DFT results

Rb$_2$GeS$_3$ in C2/m was studied in r2SCAN meta-GGA, where its formation energy equals -1.1 eV per atom.